DFT results

We ran r²SCAN+rVV10 with HSE06 band edges on R3m BaTiO3(11-20) on P-4m2 InGaAs2(100) [zincblende (110)] and found that its valence band offset of BaTiO3 with respect to InGaAs2 is -3.90 eV and its conduction band offset of BaTiO3 with respect to InGaAs2 is -0.791 eV.
When the BiNbO4(010) (Pnna)/AgGaTe2(101) (I-42d) interface is calculated with r²SCAN+rVV10 with HSE06 band edges, the valence band offset of BiNbO4 with respect to AgGaTe2 is -2.01 eV and the conduction band offset of BiNbO4 with respect to AgGaTe2 is 1.07 eV.
We ran r²SCAN+rVV10 with HSE06 band edges on the CuBS2(101) (I-42d)/Rb2PtS2(001) (Immm) interface and found that its valence band offset of CuBS2 with respect to Rb2PtS2 is -1.86 eV and its conduction band offset of CuBS2 with respect to Rb2PtS2 is -1.54 eV.
We ran r²SCAN+rVV10 with HSE06 band edges on the NiCl2(0001) (R-3m)/TlSbTe2(0001) (R-3m) interface and found that its valence band offset of NiCl2 with respect to TlSbTe2 is -3.33 eV and its conduction band offset of NiCl2 with respect to TlSbTe2 is 0.794 eV.
When Pnma Sb2S3(101) on P63/mmc YSF(10-10) is calculated with r²SCAN+rVV10 with HSE06 band edges, the valence band offset of Sb2S3 with respect to YSF is 0.820 eV and the conduction band offset of Sb2S3 with respect to YSF is -0.929 eV.
We ran r²SCAN+rVV10 with HSE06 band edges on the AgBr(100) (Fm-3m)/WSe2(0001) (P63/mmc) interface, fit 2 and found that its valence band offset of AgBr with respect to WSe2 is -0.492 eV and its conduction band offset of AgBr with respect to WSe2 is 0.0371 eV.
When the Ba3P4(010) (Fdd2)/Cu2CdSiS4(010) (Pmn21) interface is calculated with r²SCAN+rVV10 with HSE06 band edges, the valence band offset of Ba3P4 with respect to Cu2CdSiS4 is 1.47 eV and the conduction band offset of Ba3P4 with respect to Cu2CdSiS4 is 0.178 eV.
When I4/mmm Ba4Sb2O(101) on C2/c Al2Ge2O7(11-1) is calculated with r²SCAN+rVV10 with HSE06 band edges, the valence band offset of Ba4Sb2O with respect to Al2Ge2O7 is 4.61 eV and the conduction band offset of Ba4Sb2O with respect to Al2Ge2O7 is -0.0889 eV.
We ran r²SCAN+rVV10 with HSE06 band edges on the GaSb(110) (F-43m)/C(110) (Fd-3m) interface and found that its valence band offset of GaSb with respect to C is 0.345 eV and its conduction band offset of GaSb with respect to C is -4.35 eV.
When the InSe(0001) (P-6m2)/BaSiF6(11-20) (R-3m) interface is calculated with r²SCAN+rVV10 with HSE06 band edges, the valence band offset of InSe with respect to BaSiF6 is 4.75 eV and the conduction band offset of InSe with respect to BaSiF6 is -4.47 eV.
We ran r²SCAN+rVV10 with HSE06 band edges on the PbS(100) (Fm-3m)/InAs(100) (F-43m) interface and found that its valence band offset of PbS with respect to InAs is -0.254 eV and its conduction band offset of PbS with respect to InAs is -0.102 eV.
When the AlGa3N4(010) (Cm) [wurtzite (11-20)]/ZrSiO4(110) (I41/amd) interface is calculated with r²SCAN+rVV10 with HSE06 band edges, the valence band offset of AlGa3N4 with respect to ZrSiO4 is 2.47 eV and the conduction band offset of AlGa3N4 with respect to ZrSiO4 is -0.283 eV.
We ran r²SCAN+rVV10 with HSE06 band edges on the MgTe(10-10) (P63mc)/Si(100) (Fd-3m) interface, fit 2 and found that its valence band offset of MgTe with respect to Si is -1.01 eV and its conduction band offset of MgTe with respect to Si is 0.983 eV.
When the CsCl(100) (Pm-3m)/BaCu2O2(001) (I41/amd) interface is calculated with r²SCAN+rVV10 with HSE06 band edges, the valence band offset of CsCl with respect to BaCu2O2 is -2.71 eV and the conduction band offset of CsCl with respect to BaCu2O2 is 1.30 eV.
We ran r²SCAN+rVV10 with HSE06 band edges on the Cu2ZnGeS4(110) (I-42m)/TiNiSn(110) (F-43m) interface and found that its valence band offset of Cu2ZnGeS4 with respect to TiNiSn is -0.498 eV and its conduction band offset of Cu2ZnGeS4 with respect to TiNiSn is 0.568 eV.
We ran r²SCAN+rVV10 with HSE06 band edges on the Al4CO4(110) (Cmc21)/Al2O3(01-12) (R-3c) interface and found that its valence band offset of Al4CO4 with respect to Al2O3 is 1.35 eV and its conduction band offset of Al4CO4 with respect to Al2O3 is -1.64 eV.